Task: estimate the r2SCAN+U result for Sr2FeMoO6 in C2/m.
Answer: L* 44, color coordinate a* -2, colour coordinate b* -10 and metric chroma C*_ab 11

Task: estimate the DFT (r2SCAN) result for MgAu2Bi in P4/mmm.
Answer: L* 85, color coordinate a* 3, colour coordinate b* 1 and metric chroma C*_ab 3

Task: estimate the DFT (r2SCAN) result for Ba3InGa4 in C2/m.
Answer: L* 75, color coordinate a* 1, colour coordinate b* 4 and metric chroma C*_ab 4

Task: estimate the DFT (r2SCAN) result for BaYGa2 in P4/mmm.
Answer: L* 81, color coordinate a* -1, colour coordinate b* 5 and metric chroma C*_ab 5